compound  system  functional  remark  energy change on adsorption of the intact molecule (negative if bound) [eV]
SiOCH, modeled as methylated amorphous SiO2 with 2.8 Si-CH3 and 1.4 OH per nm²  B2H6 adsorbed, surface cell area 1.45 nm²  HSE06-D3(BJ)//r²SCAN+rVV10  not checked against measurements; one patch of a glass that a learned potential made; the slab may have a lower form  -0.47